Calculated properties

Within HISS+SOC, tetragonal TiNbWAl [P4mm, No. 99] (at a pressure of 2.5 GPa) is found to have an average volume per atom of 16 A^3/atom.

Within HSE06, trigonal In$_{4}$Al$_{2}$PSb$_{5}$ [P3m1, No. 156] (-1.5% (0001) biaxial strain) is found to have an average volume per atom of 31 A^3/atom.

hexagonal Zr$_{3}$NiCu$_{2}$Al$_{3}$ [P-62m, No. 189] was studied in GGA-PBEsol, where its minimum optical phonon frequency ω$_{min}$ at the Γ point (imaginary modes negative) equals 132.0 1/cm, its phonon-limited basal-plane resistivity at 300 K equals 97.05 μΩ-cm, its 300 K lattice-scattering resistivity along c equals 37.97 μΩ-cm, its electron-phonon coupling strength λ equals 0.395 and its electron mean free path at 300 K equals 4.500 nm.

Within r²SCAN, orthorhombic Ga$_{2}$Al$_{3}$As$_{3}$Sb$_{2}$ [Imm2, No. 44] (-1.5% (001) biaxial strain) (remark: without LO-TO splitting) is found to have a highest-frequency Γ mode without LO–TO splitting of 378 1/cm.

Within PET-MAD-S 1.6 (machine-learned potential), monoclinic ZnPbAsSb [Cc, No. 9] (remark: without LO-TO splitting) is found to have a highest-frequency Γ mode without LO–TO splitting of 240 1/cm.

Within GGA-PBEsol, Cd2GeSiP4 [I-4] is found to have an average electronic part of the relative permittivity of 11.91 and an orientationally averaged refractive index in the long-wavelength limit of 3.451.

Cu2Al2S3Te [C2] was studied in GGA-PBEsol, where its E$_{form}$ equals -0.7 eV atom⁻¹.

Within r²SCAN, monoclinic Ga$_{3}$AlSeTe$_{2}$S$_{3}$ [Cm, No. 8] is found to have an average volume per atom of 26 A^3/atom.

Within r²SCAN+D3(BJ), Mg3ZnO4 [Pmmm] (+1.2% biaxial strain in the (001) plane) is found to have a calculated E$_{gap}$ of 3.7 eV.

orthorhombic Nb$_{3}$V$_{2}$Cr [Cmmm, No. 65] was studied in GGA-PBEsol, where its average volume per atom equals 15 A^3/atom.

Within r²SCAN, Al3P2As [C222] is found to have a mass per unit volume of 2.831 g/cm3, a mean nearest-neighbour (NN) spacing of 2.389 Å, a lattice constant a of 5.544 Å, a b of 16.63 Å, a cell length c of 5.544 Å and an Al-site bond length averaged over the 4 nearest neighbours of 2.401 Å.

Within PET-OMat-S (machine-learned potential), TiNi5 [Cmmm] (remark: without LO-TO splitting) is found to have a highest-frequency Γ mode without LO–TO splitting of 273 1/cm.

Within LDA, monoclinic BaSrAu$_{4}$Ag$_{2}$Zn$_{4}$ [C2/m, No. 12] (remark: doubtful: it includes the strain energy of another functional's geometry) is found to have a ΔH$_{mix}$ relative to SrAu$_{2}$AgZn$_{2}$ (P-3m1) and BaAu$_{2}$AgZn$_{2}$ (P-3m1) of 5.806 meV/atom.

Within GGA-PBEsol, rhombohedral Sr$_{2}$AgSb [R-3m, No. 166] is found to have a Hill shear modulus of 25.17 GPa, a Young's modulus E in the Hill approximation of 61.94 GPa, a Poisson's ratio (Voigt–Reuss–Hill average) of 0.231, an aggregate compressional wave velocity V$_{P}$ of 3.570 km s⁻¹, a polycrystalline transverse sound velocity of 2.112 km s⁻¹ and a Debye temperature from elastic constants of 224.7 K.

Within GGA-PBEsol, YScIn2N4 [C2/m] is found to have a Hill shear modulus of 96.06 GPa, a Young's modulus E in the Hill approximation of 244.9 GPa, a Poisson's ratio (Voigt–Reuss–Hill average) of 0.275, an aggregate compressional wave velocity V$_{P}$ of 6.698 km s⁻¹ and a polycrystalline transverse sound velocity of 3.733 km s⁻¹.

triclinic Ag$_{2}$Zn$_{2}$AlGaS$_{6}$ [P1, No. 1] was studied in r²SCAN50, where its average volume per atom equals 21 A^3/atom.